[DFT (PBEsol)] AlGaCu₂Te₄ (space group I4̄, #82): reciprocal of the direction-averaged inverse hole effective mass = 0.164 mₑ